Calculated properties

cubic iron(001) in Fm-3m, #225, 3.4-Å-thick slab | r2SCAN | N(E) within ~0.2 eV of E$_F$ 0.750 states/eV per atom | spin polarization ratio near the Fermi energy -65.34 % | highest spin magnetic moment among all atomic sites 2.948 Bohr magnetons
orthorhombic ordered Hf$_{0.5}$Zr$_{0.5}$As$_2$(100) in Pmn2$_1$, #31, 7.3-Å-thick slab | LDA | mean nearest-neighbour (NN) spacing 2.617 Å | slab thickness between the outermost nuclei 6.051 Å | shortest nearest-neighbor distance 2.525 Å
P-gold(I) bromide, freestanding sheet, 1L nanosheet | r2SCAN+D3(BJ) | energy of cleavage 0.27 J m⁻²
hexagonal ordered NbS$_{1.5}$Se$_{0.5}$ in P-6m2, #187, neutral S-site vacancy (VS) (site 2 of 3), 36 atoms per supercell, pure elements as reference | PBE+D3(BJ) | formation energy 2.66 eV